Simulation summary

According to OFR2, AuPtIrMn (space group Pmmm) (remark: doubtful: it includes the strain energy of another functional's geometry) has a formation energy of -0.08 eV per atom.
At the LDA level, CuSnGe (space group F-43m) shows a formation energy of 0.07 eV per atom.
At the PBEsol level, Ca3YAl8 (space group P3m1) shows a formation energy of -0.37 eV per atom.
According to TM, rubidium hexafluoridobromate(V) (space group R-3m) has a formation energy of -1.58 eV per atom.
At the r²SCAN level, AgAsN2 (space group I-42d) shows a formation energy of 0.50 eV per atom.
At the AM05 level, Si5C3Ge2 (space group Imm2) (remark: doubtful: it includes the strain energy of another functional's geometry) shows a formation energy of 0.10 eV per atom.
According to OFR2, Ga2Y4O (space group I4/mmm) (remark: doubtful: it includes the strain energy of another functional's geometry) has a formation energy of -1.27 eV per atom.
At the rev-vdW-DF2 level, Sr2BaPbS4 (space group P2/m) (remark: doubtful: it includes the strain energy of another functional's geometry) shows a formation energy of -1.90 eV per atom.
At the PBEsol level, Ca2MgCdO4 (space group Cmmm) shows a formation energy of -2.43 eV per atom.
According to PBEsol, TiNbSi (space group Fmmm) has a formation energy of -0.70 eV per atom.
At the r2SCAN+SOC level, LuInC3N6 (space group R3c) shows a formation energy of -0.50 eV per atom.
According to vdW-DF2, SnZn2Sc3 (space group P4/mmm) (remark: doubtful: it includes the strain energy of another functional's geometry) has a formation energy of -0.35 eV per atom.
At the rSCAN level, L12 PbPt3 (space group Pm-3m) shows a formation energy of -0.15 eV per atom.
According to rVV10, Ge2AsPSe2 (space group P-1) has a formation energy of -0.08 eV per atom.
According to HSE06, In2Ga3P3O3 (space group Pmm2) (remark: doubtful: it includes the strain energy of another functional's geometry) has a formation energy of -0.88 eV per atom.
At the SCAN+rVV10 level, NbBTe (space group R-3m) shows a formation energy of -0.60 eV per atom.
According to PBEsol, CaNaAsO4 (space group I-4) has a formation energy of -2.07 eV per atom.
At the r²SCAN level, Au2MnGeSe4 (space group I-42m) shows a formation energy of -0.26 eV per atom.
At the HSE06 level, ordered Rb0.75K0.25H (space group Cmmm) shows a formation energy of -0.19 eV per atom.
According to rMS-RPBEl, Ta2Nb4C3N3 (space group P3m1) has a formation energy of -0.75 eV per atom.
At the PBEsol level, Bi3LaSc4O12 (space group P1) shows a formation energy of -2.71 eV per atom.
According to r2SCAN+rVV10+SOC, Sn2ZnSSe2 (space group P3m1) has a formation energy of -0.46 eV per atom.
According to PET-MAD-S 1.6 (machine-learned potential), AlZn2AgSe2S2 (space group Fmm2) has a formation energy of -0.87 eV per atom.
According to PET-OMAD-S (machine-learned potential), ordered Zn0.25Hg0.75S0.25Se0.5Te0.25 (space group Pmm2) has a formation energy of -0.28 eV per atom.
According to HSE06, Ag2AcBS4 (space group I222) (remark: doubtful) has a formation energy of -1.00 eV per atom.
At the r²SCAN level, ZrTa2Si3C6 (space group P3m1) shows a formation energy of -0.08 eV per atom.
According to r²SCAN, AlGa2Sb3 (space group Pmm2) has a formation energy of -0.24 eV per atom.
According to HSE06, Cu7Ti (space group Fm-3m) (remark: doubtful) has a formation energy of 0.11 eV per atom.
At the LDA level, Cs2SeF2Cl4 (space group I4/mmm) shows a formation energy of -1.74 eV per atom.
According to r²SCAN, SrCdO2 (space group P3121) has a formation energy of -2.01 eV per atom.
According to LDA, ordered NaSe0.75S0.25 (space group P3m1) has a formation energy of -0.84 eV per atom.
According to HSE06, NaBeP (space group P4/nmm) has a formation energy of -0.52 eV per atom.